Task: estimate the PBEsol ΔSCF on r²SCAN+rVV10 geometries result for an N atom (bonded to 2 C) of intact adsorbed pyridine on bare diamond(100), with symmetric dimers (2×1) (coverage 0.99 per nm²) (remark: not checked against measurements; less sure, as electrons probably drifted into a level that the hole pulls down).
Answer: nitrogen 1s core-level binding energy shift relative to N with 2 C neighbours in gaseous pyridine -0.82 eV